Calculated properties

r²SCAN predicts that TaNbVRu (F-43m) has an average Bader charge of Ta of 0.56 e, an average Bader charge of Nb of 0.72 e, an average Bader charge of V of 0.36 e and an average Bader charge of Ru of -1.64 e. r²SCAN gives B2 CoGa (Pm-3m) an average Bader charge of Co of -0.33 e and an average Bader charge of Ga of 0.33 e. r2SCAN+U gives Mn$_7$SiO$_{12}$ (I4$_1$/acd) an average Bader charge of Mn of 1.81 e, an average Bader charge of Si of 3.32 e and an average Bader charge of O of -1.33 e. r²SCAN predicts that SrPd2Sn2 (P21/m) has an average Bader charge of Sr of 1.43 e, an average Bader charge of Pd of -0.88 e and an average Bader charge of Sn of 0.17 e. r²SCAN gives Nb$_3$Mn$_3$Ge$_2$Si (P$\bar{6}$2m) an average Bader charge of Nb of 0.94 e, an average Bader charge of Mn of 0.27 e, an average Bader charge of Ge of -1.29 e and an average Bader charge of Si of -1.06 e. r2SCAN+rVV10 predicts that C13H16AgClN2 (P-1) has an average Bader charge of Ag of 0.45 e, an average Bader charge of C of 0.16 e, an average Bader charge of N of -1.35 e, an average Bader charge of H of 0.05 e and an average Bader charge of Cl of -0.67 e. r2SCAN+rVV10 gives Sn2P2Se6 (P21/c) an average Bader charge of Sn of 1.00 e, an average Bader charge of P of 0.41 e and an average Bader charge of Se of -0.47 e. r²SCAN predicts that Sr$_2$Pd$_4$Sb$_3$P (P$\bar{4}$m2) has an average Bader charge of Sr of 1.44 e, an average Bader charge of Pd of -0.57 e, an average Bader charge of Sb of -0.03 e and an average Bader charge of P of -0.50 e. r²SCAN predicts that MgHf3Zr4N8 (R-3m) has an average Bader charge of Mg of 1.73 e, an average Bader charge of Hf of 2.16 e, an average Bader charge of Zr of 1.96 e and an average Bader charge of N of -2.01 e. r2SCAN+U gives Ca(VO)$_2$(PO$_4$)$_2$·4H$_2$O (P1) an average Bader charge of Ca of 1.69 e, an average Bader charge of V of 2.19 e, an average Bader charge of H of 0.64 e, an average Bader charge of P of 3.88 e and an average Bader charge of O of -1.35 e. r²SCAN gives ScMg3In4 (I4/mmm) an average Bader charge of Sc of 1.32 e, an average Bader charge of Mg of 1.44 e and an average Bader charge of In of -1.41 e. r2SCAN+rVV10 gives Ba$_4$Pd$_2$Bi$_5$ (P2/m) an average Bader charge of Ba of 1.27 e, an average Bader charge of Pd of -0.80 e and an average Bader charge of Bi of -0.70 e. r²SCAN predicts that Ca$_4$MgIn$_5$ (P4/mmm) has an average Bader charge of Ca of 1.30 e, an average Bader charge of Mg of 1.45 e and an average Bader charge of In of -1.33 e. r2SCAN+rVV10 predicts that C8H10N4O2 (P21/c) has an average Bader charge of C of 0.29 e, an average Bader charge of H of 0.34 e, an average Bader charge of O of -0.82 e and an average Bader charge of N of -1.00 e. r2SCAN+rVV10 gives Cs2K3NpS6 (C2/m) an average Bader charge of Cs of 0.78 e, an average Bader charge of K of 0.82 e, an average Bader charge of Np of 2.02 e and an average Bader charge of S of -1.01 e. r²SCAN predicts that Na$_3$AlAs$_2$ (Ibam) has an average Bader charge of Na of 0.82 e, an average Bader charge of Al of 1.97 e and an average Bader charge of As of -2.21 e. r²SCAN gives MgTi2FeIr2Al2 (P-4m2) an average Bader charge of Mg of 1.56 e, an average Bader charge of Ti of 1.36 e, an average Bader charge of Fe of -0.43 e, an average Bader charge of Ir of -3.55 e and an average Bader charge of Al of 1.62 e. r²SCAN predicts that Y2WO6 (P2/c) has an average Bader charge of Y of 2.28 e, an average Bader charge of W of 3.12 e and an average Bader charge of O of -1.28 e. r2SCAN+rVV10 gives anorpiment (As$_2$S$_3$) an average Bader charge of As of 0.87 e and an average Bader charge of S of -0.58 e. r²SCAN predicts that Sc$_3$Ni$_2$In$_3$ (P$\bar{6}$2m) has an average Bader charge of Sc of 1.49 e, an average Bader charge of Ni of -1.28 e and an average Bader charge of In of -0.64 e. r²SCAN gives Mn$_3$ZnCN (P$\bar{3}$m1) an average Bader charge of Mn of 1.05 e, an average Bader charge of Zn of -0.26 e, an average Bader charge of C of -1.36 e and an average Bader charge of N of -1.54 e. r2SCAN+U predicts that TlIn$_2$PuCl$_6$ (P2$_1$/c) has an average Bader charge of Tl of 0.78 e, an average Bader charge of In of 0.81 e, an average Bader charge of Pu of 2.06 e and an average Bader charge of Cl of -0.74 e. r²SCAN gives MgTi2NiIr2Al2 (P-4m2) an average Bader charge of Mg of 1.56 e, an average Bader charge of Ti of 1.39 e, an average Bader charge of Ni of -0.55 e, an average Bader charge of Ir of -3.59 e and an average Bader charge of Al of 1.70 e. r2SCAN+U predicts that CoMn$_4$O$_8$ (R$\bar{3}$m) has an average Bader charge of Co of 1.42 e, an average Bader charge of Mn of 1.88 e and an average Bader charge of O of -1.12 e.